Compound, Symmetry, System, Theory, Remark, Result
hydrogen interstitial in low-density a-InGaZnO₄ with a density of 5.53 g cm⁻³, -, mean over sites, HSE06 hybrid DFT, "a learned potential made the glass; not checked against measurements; some of its traps are shallow in r2SCAN, and may ionise in a larger cell", energy as a hydroxyl beside two trapped electrons less that as a hydride (charge -1) -0.49 eV
polar orthorhombic (Pca21) ZrO₂ with Y on 12.5% of the cation sites and F on 6.25% of the anion sites, -, "stress-free, one quasi-random Zr28Y4O60F4 cell, uniform polarization reversal with oxygen crossing the cation planes, through Pbcm", r2SCAN meta-GGA, the same calculation in r2SCAN+rVV10 missed its lab check; real films switch at far lower fields, intrinsic coercive field from the path's steepest slope (forward) 14.4 MV/cm; intrinsic coercive field from the path's steepest slope (backward) 14.4 MV/cm
second intermediate in the aqueous cleavage of the Si-O bond of Si(OH)3-OZr(OH)3 (a cluster model of a silicate of Zr) by HF2⁻, -, "3 further explicit waters, etchant at 1 mol/L, associative path; at this point: adduct", B3LYP-D4/C-PCM, -, Si-O distance (bond to the leaving group) 1.816 Å; Si-F distance (new bond) 1.730 Å; angle between the new bond and the bond to the leaving group 176 degrees
gas-phase reaction YCl2(NCO) → YCl2 + NCO, -, -, ωB97M(2)//PBE0-D3(BJ), not checked against measurements, bond dissociation enthalpy at 298 K 510.8 kJ/mol
bcc Ta(110) / C11b MoSi2(110) junction, -, "listed from the bottom up, matched at 7:3 surface cells, strained by up to 1.6%, each crystal's close-packed rows turned from the last one's by 6°", r2SCAN + Landauer transport, "this method missed its lab check on sharp joins of pure metals; an idealized interface; sensitive to the cell, as the crystal has few channels", specific resistance 8.16 fΩ m²; mean electron reflection probability (incident from the lower Ta) 95.4 %; mean electron reflection probability (incident from the upper MoSi2) 33.0 %; Landauer conductance per area 0.07867 ×10¹⁵ S/m²
gaseous Co(acnac)2, -, acnac: 4-methylamino-3-penten-2-onato, ωB97M-V//PBE0-D3(BJ), a ground state's spin is unsure, ground-state spin multiplicity 4
an isolated pair of neutral K and Rh atoms, -, "lowest electronic state found, spin-unrestricted", scalar-relativistic r2SCAN, -, net number of unpaired spins (1.2 Å apart) 0.00; net number of unpaired spins (1.3 Å apart) 0.00; net number of unpaired spins (1.4 Å apart) 0.00; net number of unpaired spins (1.5 Å apart) 0.00; net number of unpaired spins (1.6 Å apart) 0.00; net number of unpaired spins (1.8 Å apart) 0.00
H_O in a-GaZnO (Ga:Zn = 1:5), -, "charge +1, with H bonded to Ga at 1.64 Å, Zn at 1.79 Å, and 2.73 Å from the nearest O", r2SCAN meta-GGA, a learned potential made the glass; this method's wavenumbers just missed their lab check, highest harmonic wavenumber of H 1646 cm-1; Bader charge of H -0.44 e
"In-Ga-Zn oxide (amorphous, 1:3:2 metal atomic ratio)", -, "O atom (bonded to 3 Ga; 3.81 Å from the defect) at an O vacancy (charge +2; the missing O was bonded to 1 Ga and 2 Zn; nearest metals Zn at 2.4 Å, Zn at 2.6 Å, Ga at 2.8 Å, Ga at 3.4 Å and Ga at 3.4 Å)", r2SCAN meta-GGA, such values missed their lab check; a learned potential made the glass, quadrupole coupling C_Q of ¹⁷O 5.66 MHz; field-gradient asymmetry η 0.41
amorphous In-Ga-Zn oxide (In:Ga:Zn = 3:1:1), -, "Ga atom (bonded to 4 O; 3.45 Å from the defect) at interstitial H (charge +1; as a hydroxyl; nearest metals In at 2.4 Å, In at 2.5 Å, In at 2.6 Å, Ga at 3.1 Å and In at 3.1 Å)", HSE06 on r2SCAN geometries, such values missed their lab check; a learned potential made the glass, quadrupole coupling C_Q of ⁷¹Ga -13.2 MHz
(0001)-oriented wurtzite Al₀.₆₇Sc₀.₃₃N between shorted (111)-oriented platinum electrodes, -, "12 cation planes thick, ordered alloy with zigzag chains of the rarer cation, fcc Pt strained to fit the film, abrupt single-domain model, at the interface that the polarization points away from", r2SCAN+rVV10, not checked against measurements, areal density of contacts from the film's Al to the electrode's Pt 21.7 per nm²; shortest length of contacts from the film's Al to the electrode's Pt 3.01 Å; mean length of contacts from the film's Al to the electrode's Pt 3.05 Å
cubic Al (aluminium), Fm3̄m, "in tension along [211], other stresses relaxed", DFT (PBEsol), -, true tensile stress (at 1% tensile strain) 0.86 GPa; true tensile stress (at 2.5% tensile strain) 2.03 GPa; true tensile stress (at 5% tensile strain) 3.77 GPa; true tensile stress (at 7.5% tensile strain) 5.15 GPa; true tensile stress (at 10% tensile strain) 6.16 GPa; true tensile stress (at 12.5% tensile strain) 6.90 GPa
gas-phase reaction GaMeF2 → GaF2 + Me, -, -, r2SCAN-D4//PBE0-D3(BJ), not checked against measurements, bond dissociation enthalpy at 298 K 301.7 kJ/mol
clean Ge(001) 2×1, -, "reaction PH3(g) → PH2* + H* (dissociative adsorption) at neighbouring atoms of two dimers in one row (bare Ge and bare Ge), 2.56 nm² cell", HSE06-D3(BJ)//r2SCAN+rVV10, not checked against measurements, adsorption energy before reaction (negative if bound) -1.13 eV; reaction energy (from the separated reactants to the product) -1.37 eV
"Sc_Si in NiSi(111) (Ni/Si-terminated, site depth 0.3 Å)", -, axes b < a < c, rev-vdW-DF2, -, height of Sc above the clean surface's top atoms 0.07 Å; displacement of Sc from the lattice site 0.76 Å; distance from Sc to the nearest Ni 2.51 Å; distance from Sc to the nearest Si 2.77 Å; Bader charge of Sc 1.43 e; largest displacement of a host atom 0.20 Å
C, Fd-3m, "in tension along [211], other stresses relaxed", RPBE, not checked against measurements, engineering tensile strain at the peak stress 13.8 %
"NH₂/NH₃-terminated AlN(0001), with NH₂ on 3/4 and NH₃ on 1/4 of the topmost Al atoms", -, "reaction N-H* + Ru(dmpd)2 → N-Ru(dmpd)* + Hdmpd (Ru(dmpd)2 = bis(2,4-dimethylpentadienyl)ruthenium), 1.00 nm² cell, gas at 10 Pa", transition-state theory on HSE06-D3(BJ)//r2SCAN+rVV10, r2SCAN+rVV10 missed its lab check on sticking probabilities; a lower path may exist; an upper limit; the polar slab has an unscreened field, "log10 of the net rate per site in s⁻¹, ignoring competing reactions (150 °C) -27.9; log10 of the net rate per site in s⁻¹, ignoring competing reactions (250 °C) -22.7; log10 of the net rate per site in s⁻¹, ignoring competing reactions (350 °C) -19.2; log10 of the net rate per site in s⁻¹, ignoring competing reactions (450 °C) -16.6"
trisilylamine adsorbed on bare C54-TiSi2(001), -, "coverage 0.64 per nm², intact", r2SCAN+rVV10, "the thin slab distorts; the surface is metastable, as it has a lower form; at best metastable, as a reacted form is lower in r2SCAN+rVV10; a bond of the surface opens", shortest bond from adsorbate Si to surface Ti 2.63 Å; shortest bond from adsorbate Si to surface Si 2.46 Å; shortest bond from adsorbate H to surface Ti 1.88 Å; largest change in Si-H bond length on adsorption 0.212 Å; largest change in Si-N bond length on adsorption 0.070 Å
wurtzite GaN, P63mc, "vacancy of Ga next to interstitial H, net spin 1 μB at charge -1 and 0 μB at charge -2", HSE06 hybrid DFT, "from an extrapolated curve; such barriers missed their lab check, and real ones can be far lower", classical capture barrier from the configuration-coordinate curves (hole capture at charge -2) 1.03 eV
wurtzite-type ZnO with lithium substituted on 16.7% and boron on 16.7% of the cation sites, -, "stress-free, one quasi-random Zn32Li8B8O48 cell, lowest unconstrained path found for polarization reversal in 48 formula units", r2SCAN+rVV10, not checked against measurements, switching barrier 67.2 meV per formula unit
solid Ga(CH6N2)(Me)3 (CH6N2 has SMILES CNN), -, "molecular crystal, space group P21/c, 4 formula units per primitive cell", r2SCAN+rVV10//rev-vdW-DF2, the same calculation in rev-vdW-DF2 missed its lab check on differences between like compounds; melting and decomposition are ignored, log10 of the vapor pressure in Pa (25 °C) 0.0; log10 of the vapor pressure in Pa (75 °C) 2.3; log10 of the vapor pressure in Pa (125 °C) 3.9; sublimation temperature at a vapor pressure of 1 Torr 345 K
aqueous-phase ligand substitution step [Co(C₃H₄N₂)(H₂O)₅]²⁺ + C₃H₄N₂ ⇄ [Co(C₃H₄N₂)₂(H₂O)₄]²⁺ + H₂O, -, "ligand, in any protonation state: pyrazole", PBE0-D3(BJ)/SMD//B3LYP-D4 with no outer waters, the same calculation in ωB97M-V/SMD missed its lab check; the method's mean absolute error on like measurements is 8.8 log units, log10 of the binding constant at 25 °C 2.0
(111)-oriented polar orthorhombic Hf₀.₅Zr₀.₅O₂ (space group Pca2_1) between short-circuited (0001)-oriented ruthenium electrodes, -, "6 cation planes thick, ordered alloy, hcp Ru strained to fit the film, abrupt single-domain model, polarization counted from cubic fluorite, with Y in place of all the outermost cations and 1/2 O removed for each outermost cation at its top interface, at the top electrode", LDA on r2SCAN+rVV10 geometries, the same calculation in r2SCAN+rVV10 missed its lab check; includes any change in the interface's bonding, change in the electron barrier on polarization switching (pointing away from the electrode minus toward it) 0.46 eV
α-cristobalite SiO2(101) with 4.9 single silanols per nm², -, "reaction O-SiH(NMe2)2* + H2O → O-SiH(NMe2)(OH)* + HNMe2 (co-reactant's ligand exchange; following O-H* + SiH(NMe2)3 → O-SiH(NMe2)2* + HNMe2; the grafted Si is bonded to one O of the surface), 1.63 nm² cell", transition-state theory on HSE06-D3(BJ)//r2SCAN+rVV10, r2SCAN+rVV10 missed its lab check on barriers; a higher saddle may lie on the way, "log10 of the rate constant of crossing the barrier in s⁻¹ (from the adsorbed state, 300 °C) 3.7; log10 of the rate constant of crossing the barrier in s⁻¹ (from the adsorbed state, 400 °C) 4.9"